AgO, (101) film, about 8 Å thick, with Se for the outermost O by HSE06 (remark: doubtful: this k-mesh is coarse for a metal) => work function 5.22 eV